Calculated properties

zinc blende magnesium selenide | r2SCAN+rVV10 | net magnetization 0.00 Bohr magnetons per atom
ordered Mg₀.₂Cd₀.₈Te (I4̄, no. 82) | G0W0@r2SCAN | computed G₀W₀ quasiparticle gap to which the spectrum is aligned 2.24 eV | one-shot GW band gap 2.24 eV
Mg2W3O8 (P63mc) | r2SCAN+U | formation energy -2.32 eV per atom
CoN (F-43m) | PBEsol | V/N 9.2 A^3/atom
ScInO3 (P63/mmc) | r2SCAN | computed bandgap 2.58 eV
CsHg₂Br₄ (P1̄, no. 2) | r2SCAN+rVV10 | K0 14 GPa
CaSi₆N₈ (Imm2, no. 44) | r2SCAN | V/N 11.7 A^3/atom
ordered Ga₀.₂₅Al₀.₇₅As (P4̄3m, no. 215) | HSEsol | computed minimum direct energy gap 2.00 eV | computed band gap including spin-orbit coupling 1.78 eV | ρ 4.16 g/cm³ | energy above the convex hull of competing phases 3 meV per atom; vs measured: Ga0.25Al0.75As (alloy, F-43m): smallest direct gap = 2.42 eV (300 K, Schottky barrier photoresponse), band gap = 2.0 eV (300 K, indirect, Schottky barrier photoresponse)